Simulation summary

amorphous InGaZnO_x (In/Ga/Zn molar ratio 10/1/1), O atom (bonded to 2 In and 1 Zn; 3.07 Å from the defect) at interstitial H (charge -1; as H on metal; nearest metals In at 1.9 Å, In at 2.2 Å, Ga at 2.9 Å, Zn at 2.9 Å and In at 3.1 Å); r2SCAN (remark: such values missed their lab check; a learned potential made the glass; usually not the lowest form at this charge); oxygen-17 quadrupolar coupling C_Q: 4.31 MHz; quadrupole asymmetry parameter η: 0.44
hydroxylated α-cristobalite SiO2(101) (4.9 OH/nm², single silanols), etch step (*O)2(*S)SiF + HF(g) + NH3(g) → (*O)2SiF2 + *SH + NH3(g) (HF breaking the Si-S back bond, with NH3 as the proton's relay; S in place of one of the site's O neighbours), 1.63 nm² slab model; r2SCAN+rVV10 (remark: not checked against measurements; a proton is already shared or passed in the adsorbed state); co-adsorption energy of the two reactant molecules (negative if bound): -1.78 eV